First-principles data

r²SCAN gives a Zn atom (neighbours O at 1.88, 1.95 and 2.01 Å; nearest metal In at 2.99 Å; 1.8 Å from the defect) at an O vacancy (charge +1; the missing O was bonded to 3 In and 1 Zn; nearest metals Zn at 1.8 Å, In at 2.0 Å, In at 2.3 Å, In at 2.5 Å and Ga at 3.6 Å) in InGaZnO4 with an amorphous structure (remark: not checked against measurements; a learned potential made the glass; the isotropic part lacks core polarization; this form is never the stable one in HSE06) an isotropic ⁶⁷Zn hyperfine coupling of 156 MHz, a principal ⁶⁷Zn hyperfine value (smallest in size) of 148 MHz, a principal ⁶⁷Zn hyperfine value (middle in size) of 150 MHz and a principal ⁶⁷Zn hyperfine value (largest in size) of 171 MHz.

PBE0-D3(BJ)//ωB97X-D3(BJ) gives the reactant complex of the gas-phase abstraction Rh(acac)(cod) + OH → Rh(cyclo[CH2CH2CHCHCH2CHCHCH])(acac) + H2O (doublet; acac: acetylacetonate, cod: 1,5-cyclooctadiene) (remark: not checked against measurements) an enthalpy at 298 K relative to the separated reactants of -127.1 kJ/mol.

ωB97M-V/C-PCM//B3LYP-D4 gives the aqueous cleavage of the Si-N bond of Si(NH2)2-NH in the ring Si(NH2)2NH(SiH2NH) (a cluster model of silicon nitride) by acid hydrolysis with H3O⁺ (3 further explicit waters, etchant at 1 mol/L, a second alternative to the lowest path found, associative path) (remark: this method missed its lab check; a structure keeps a stray imaginary mode; ωB97M-V's Si-N barriers are far below those from measured etch rates) a Gibbs energy barrier at 25 °C (largest rise from the reactants or any minimum reached first) of 14.1 kJ/mol.

B3LYP-D4/C-PCM predicts that the first transition state in the aqueous oxidation of the Ge-Ge bond of GeHF2-GeH3 (a cluster model of germanium) by peracetic acid (3 further explicit waters, etchant at 1 mol/L, multistep oxidation; at this point: Ge-O forms and H transfer) has a Ge-Ge distance (bond to the leaving group) of 2.441 Å, a magnitude of the imaginary frequency of 479 cm-1, a Ge-O distance (forming bond) of 2.232 Å and an angle between the forming bond and the bond to the leaving group of 85 degrees.

r²SCAN predicts that WSi2 (I4/mmm) (C11b crystal, stretched equibiaxially in the (110) plane, thickness unconstrained) (remark: past the first instability in r2SCAN) has a strain normal to the plane (at 10% biaxial strain) of -3.0 %, a strain normal to the plane (at 12% biaxial strain) of -3.6 %, a strain normal to the plane (at 14% biaxial strain) of -4.3 %, a strain normal to the plane (at 16% biaxial strain) of -5.0 % and a strain normal to the plane (at 18% biaxial strain) of -5.9 %.

B2GP-PLYP-D3(BJ)//ωB97X-D3(BJ) predicts that the gas-phase dissociation PtOCl → PtCl + O (remark: not checked against measurements; a ground state's spin is unsure) has a bond dissociation energy at 0 K of 3.87 eV.

PBE0-D3(BJ)//ωB97X-D3(BJ) gives gas-phase NH2⁺ formation via e⁻ + Nb(NH2)2 → Nb(NH2) + NH2⁺ + 2e⁻ (remark: not checked against measurements) a thermochemical threshold energy at 0 K of 14.96 eV.

DFT-LDA predicts that a parallel bilayer of WS2 sliding from AbA BcB to AbA CaC stacking (under a vertical pressure of 0.5 GPa, sites lettered from the bottom, anions in capitals) (remark: the same calculation in r2SCAN+rVV10 missed its lab check) has a width of a shear domain wall (Frenkel-Kontorova model) of 3.58 nm.

rev-vdW-DF2 on r2SCAN+rVV10 geometries gives the reaction Si-Si + H2O → Si-OH + H-Si of one molecule with one Si-Si bond in amorphous SiO_x network with stoichiometry x = 1.75 (represented by Si40O70) (3 typical bonds, averaged) (remark: the same calculation in r2SCAN+rVV10 missed its lab check on reaction energies; the glass is a bond-switching model; many such bonds gave no path) a reaction energy (from the free gas and the empty glass, negative if favourable) of -0.10 eV.

PBE0-D3(BJ) predicts that gaseous Te(OtBu)2 has a Te-O distance (centre to ligand) of 1.945 Å, an intrinsic atomic orbital charge on the central Te of 0.82 e and a Bader charge on the central Te of 1.11 e.

LC-ωPBE-D3(BJ)/SMD//B3LYP-D4 predicts that the cleavage of the Zr–O bond by H2SO4 in water for the Zr(OH)3-OZr(OH)3 cluster model of ZrO2 (pathway with the new ligand coordinating to the metal first, 3 additional explicit waters, preformed etchant complex at 1 mol/L) (remark: this method missed its lab check; includes the metal's uptake of water; the metal may hold too few waters; forms with a further bridge, which can be much lower, were left out) has a Gibbs energy of the reactant complex relative to the separated reactants (25 °C) of -120.9 kJ/mol, a Gibbs energy of the first transition state relative to the separated reactants (Zr-O forms, 25 °C) of -93.6 kJ/mol, a Gibbs energy of the first intermediate relative to the separated reactants (with the bond whole and a new group other than water on the metal, 25 °C) of -157.2 kJ/mol, a Gibbs energy of the second intermediate relative to the separated reactants (with the bond whole and a new group other than water on the metal, 25 °C) of -123.6 kJ/mol, a Gibbs energy of the third transition state relative to the separated reactants (Zr-O breaks, 25 °C) of -108.3 kJ/mol and a Gibbs energy of the product complex relative to the separated reactants (25 °C) of -111.7 kJ/mol.

ωB97M-V//ωB97X-D3(BJ) gives the F⁻ + TaF4(AsH3)⁺ ion-pair channel of gas-phase TaF5(AsH3) under electron impact (remark: not checked against measurements) a thermochemical threshold energy at 0 K of 9.49 eV.

r2SCAN (VASP) gives selenium substituting for silicon at a (0001) quadruple Shockley-type stacking fault, (4,4) in Zhdanov notation, in SiC (P6_3mc) (4H stacking, Zhdanov indices ordered towards the Si face, total charge 0 e) (remark: not checked against measurements; a lower structure may be missing) a segregation energy (on the site nearest the fault plane, negative if bound, from the bulk's cubic site) of 0.211 eV and a segregation energy (on the lowest site near the fault, negative if bound, from the bulk's cubic site) of -0.036 eV.

PBEsol ΔSCF on r2SCAN+rVV10 geometries gives a C atom (bonded to 3 H and C; C-C 1.48 Å) of intact adsorbed acetone on a-Al2O3 (7.2 OH/nm²) (coverage 0.90 × 10¹⁴ cm⁻²) (remark: one small patch, and a learned potential made the glass; the surface is metastable, as it has a lower form) a core-level C 1s binding energy (from the vacuum level of the adsorbate-free surface, calibrated to one measured line) of 290.62 eV.

r2SCAN molecular dynamics gives the recoil ejection of Cu from the surface of clean Cu(111) surface after addition of 13.7 H/nm² (kick along the outward normal to the Cu atom, which has 9 Cu-Cu and 3 Cu-H bonds to the surface and lies 0.79 Å below the highest atom, 0.66 nm² cell at 0 K, one trajectory after a recoil of 5.653 eV) a magnetic moment within the Cu's atomic spheres (at 13.95 fs) of 0.00 μB, a magnetic moment within the Cu's atomic spheres (at 24.95 fs) of 0.00 μB, a magnetic moment within the Cu's atomic spheres (at 40.35 fs) of 0.00 μB, a magnetic moment within the Cu's atomic spheres (at 55.75 fs) of 0.00 μB, a magnetic moment within the Cu's atomic spheres (at 73.35 fs) of 0.00 μB and a magnetic moment within the Cu's atomic spheres (at 97.55 fs) of 0.00 μB.

transition-state theory on ωB97M-V//r2SCAN+rVV10 gives the reaction [C5H7O2]* + Ru(EtCp)2 → EtCp* + [C5H7O2]Ru(EtCp)* (Ru(EtCp)2 = bis(ethylcyclopentadienyl)ruthenium) at a full inhibitor layer of acetylacetone (enol) (bound by Hacac + OH* → C5H7O2* + H2O; 3.1 per nm²) on a-Ta2O5 (4.7 OH/nm²) (supercell area 1.27 nm², p_gas = 10 Pa) (remark: not checked against measurements; a higher saddle may lie on the way; crowded by its periodic images; from a constrained structure, not a true saddle; one patch of a glass that a learned potential made; the constraint may raise the top; the product can fall back, so it assumes a further step that takes 1 s; the slab has a lower form; with estimated vibrations) a log10 of the net rate per site in s⁻¹, ignoring competing reactions (150 °C) of -46.0, a log10 of the net rate per site in s⁻¹, ignoring competing reactions (250 °C) of -39.5 and a log10 of the net rate per site in s⁻¹, ignoring competing reactions (350 °C) of -35.6.